Computed values

We ran DFT-r2SCAN on kesterite AgCuZnSnSe4 and found that its volume is 24.7 Å³ per atom.
We ran DFT-r2SCAN on MgYAl4 in P-3m1, No. 164 and found that its formation energy is -0.30 eV per atom.
When CdZn4O5 in R3m (+3% biaxial strain in the (0001) plane, other dimensions held) is calculated with r²SCAN+rVV10, the calculated smallest direct gap is 0.580 eV.
We ran MACE-MPA-0 (machine-learned potential) on CdAl2Te4 in P4/nbm (remark: without LO-TO splitting) and found that its highest zone-center phonon is 321 cm⁻¹.
We ran PET-OMat-S (machine-learned potential) on ZrAuGa2 in P4/mmm and found that its lowest optical phonon at the zone centre (negative if imaginary) is 67.55 cm⁻¹.
When Zr4PdAg in P4/mmm, No. 123 is calculated with SOGGA, the formation energy is -0.30 eV per atom.
When Fe3Zn in Pm-3m is calculated with DFT-HSE06, the formation energy is 0.03 eV per atom.
When Sr2AlNbO6 (strontium aluminum niobate) in Fm-3m, No. 225 is calculated with DFT (LDA), the volume is 11.4 Å³ per atom.
When AuPS2 in Pm, No. 6 is calculated with BEEF-vdW, the shear modulus (Hill average) is 10.76 GPa, the Young's modulus (Hill average) is 26.73 GPa and the Poisson's ratio (Hill average) is 0.242.
We ran DFT-r2SCAN on Ni2PtAg3Bi6 in R-3 (+1% biaxial strain in the (0001) plane, other dimensions held) (remark: without LO-TO splitting) and found that its highest zone-center phonon is 156 cm⁻¹.
When Ti2AlN in P63/mmc (+1% uniaxial strain along [1-100]) is calculated with DFT (LDA), the volume is 12.6 Å³ per atom.
We ran WC on Ca3La3AlGa2Si3 in C2 (remark: doubtful: it includes the strain energy of another functional's geometry) and found that its formation energy is -0.60 eV per atom.
We ran DFT-r2SCAN on AgIn2S3I in Cm, No. 8 (remark: without LO-TO splitting) and found that its highest zone-center phonon is 323 cm⁻¹.
When CsInS2 in R-3m, No. 166 is calculated with DFT-PBEsol, the formation energy is -0.91 eV per atom.
When Sn4SiGe5 in Cm is calculated with DFT (LDA) (remark: doubtful: it includes the strain energy of another functional's geometry), the energy of mixing from Sn2Si3 and Sn2Ge3 in the C2/m structure is 4.785 meV/atom.
When ZrNb2C in Cmmm, No. 65 is calculated with SG4, the density of states within about 0.2 eV of the Fermi level is 0.593 states/eV per atom and the mean Fermi velocity is 3.262 10⁵ m/s.